Calculated properties

With r2SCAN+U, we obtain for Ba₈MgNi₇F₃₂ (space group P1, No. 1) (remark: the magnetic order is undecided) a magnetic moment per atom of 0.0 μB/atom.

With r2SCAN meta-GGA, we obtain for Mo₂SbS₂ (space group P2₁/m, No. 11) a magnetic moment per atom of 0.0 μB/atom.

With r2SCAN meta-GGA, we obtain for L10 MgIn a magnetic moment per atom of 0.0 μB/atom.

With r2SCANh, we obtain for Zn₁₆Hf₇TiO₃₂ (space group C2/m, No. 12) a magnetic moment per atom of 0.0 μB/atom.

With r2SCANh, we obtain for Tl₄Au₆Se₅ (space group P31m, No. 157) a magnetic moment per atom of 0.0 μB/atom.

Calculations on Cu₁₅Mg₈NiO₃₂ (space group C2/m, No. 12) with r2SCAN+U (remark: the magnetic order is undecided) yield a magnetic moment per atom of 0.0 μB/atom.

Calculations on Ti₂VMo₂ (space group R3̄m, No. 166) with r2SCAN meta-GGA (remark: the magnetic order is undecided) yield a magnetic moment per atom of 0.1 μB/atom.

With r2SCAN meta-GGA, we obtain for K₂CrO₃ (space group C2/c, No. 15) (remark: the magnetic order is undecided) a magnetic moment per atom of 0.3 μB/atom.

With r2SCAN meta-GGA, we obtain for Y₃Co₄B₄N₃ (space group I4/mmm, No. 139) a magnetic moment per atom of 0.0 μB/atom.

With HSE06 hybrid DFT, we obtain for MnTaO₄ (space group I4₁md, No. 109) a magnetic moment per atom of 0.0 μB/atom.

With r2SCAN meta-GGA, we obtain for ZrTiAs₂ (space group P6₃mc, No. 186) a magnetic moment per atom of 0.0 μB/atom.

With vdW-DF3-opt2, we obtain for InSbSe (space group Pnma) a magnetic moment per atom of 0.0 μB/atom.